Simulation summary

r²SCAN predicts that In4Rh5Zr in P4/mmm, #123 has a formation energy of -0.61 eV per atom.